Simulation summary

Within revPBE, cubic CdSn3O4 in No. 221 (on the lattice of CdNi3O4) is found to have a density of electronic states g(E) within roughly 0.2 eV on either side of the Fermi level of 0.155 states/eV per atom.